Simulation summary

With DFT-PBE, we obtain for the neutral Zr vacancy (site 2 of 2) in orthorhombic Zr₂HfSiO₈ (space group Cmm2, orthorhombic) (24-atom supercell, elemental reference states) an E_form of 14.21 eV.
Calculations on a freestanding sheet of rhombohedral ordered InTe₀.₅Se₀.₅ (space group R3m, rhombohedral) (1L) with LDA (VWN) yield a computed band gap of 1.01 eV.
Calculations on orthorhombic AuIn₄ (space group Ccce, orthorhombic) with DFT-PBEsol yield a formation enthalpy of -0.12 eV/atom.
Calculations on Sn3PtSe7S (space group Cm) with DFT-PBEsol yield an energy relative to the composition-weighted average of Sn₃PtS₈ and Sn₃PtSe₈ in their R3̄m forms of 2.990 meV/atom.